crystal  symmetry  functional  A^U
Y11Ni4In9  No. 65  DFT-r2SCAN  0.22
Hf2V3Mn  No. 166  DFT-r2SCAN  0.60
Ti2MnCoRh2Al2  No. 115  DFT-r2SCAN  1.2
ZrCl  No. 164  r2SCAN+rVV10  3.3
Sc3HfCu2  No. 123  DFT-r2SCAN  0.06
AgNiPdO4  No. 74  r2SCAN+U  3.3
Sc2MgMn  No. 123  DFT-r2SCAN  1.6
La2MnRh2  No. 71  DFT-r2SCAN  2.5
LaPdGa2Si  No. 44  DFT-r2SCAN  0.12
Sc4FeTe  No. 15  DFT-r2SCAN  3.4
Ba3MgGa  No. 63  r2SCAN+rVV10  0.46
Bi2MoO6  No. 61  DFT-r2SCAN  0.93